{"formula": "CsKGaCl5", "sg": "Imm2, #44", "xc": "BLYP", "remark": "doubtful: the cell and its end members may not have kept one structure", "formation energy referenced to the I4mm phases of Cs2GaCl5 and K2GaCl5 [meV/atom]": 5.411}